Calculated properties

Formula  Space group  Case  Method  Result
O8 Sr2 V3  C2/m  -  r²SCAN+U  second-order elastic constant C11 183 GPa; second-order elastic constant C12 66.8 GPa; second-order elastic constant C13 83.6 GPa; second-order elastic constant C22 164 GPa; second-order elastic constant C23 111 GPa; second-order elastic constant C33 211 GPa
Cd2 Eu4 Pb1 Tl1  P4/mmm  151Eu Mössbauer parameters  DFT (r2SCAN)  europium isomer shift referenced to EuF₃ -8.6 mm/s; Eu quadrupole coupling constant 1.91 mm/s; main component Vzz of the EFG tensor at Eu 1.52 ×10²¹ V/m²; EFG asymmetry parameter η at the Eu site 0.41
Al1 In1 Te4 Tl2  C2  -  r²SCAN+rVV10  main component Vzz of the EFG tensor at In 5.57 ×10²¹ V/m²; EFG asymmetry parameter η at the In site 0.67; In quadrupolar coupling constant CQ (absolute value) 104 MHz; highest-frequency In NQR line 16.7 MHz; main component Vzz of the EFG tensor at Al 1.32 ×10²¹ V/m²; EFG asymmetry parameter η at the Al site 0.48
Mg2Ag3Sn  P2/m  -  DFT (r2SCAN)  Bader partial charge averaged over Mg sites 1.57 e; Bader partial charge averaged over Ag sites -0.99 e; Bader partial charge averaged over Sn sites -0.15 e